(010) In4AlAs2Sb3 surface in Cm, 8.9 Å thick
functional: PBE+D3(BJ)
remark: doubtful: it includes the strain energy of another functional's geometry
surface energy: 0.62 J/m²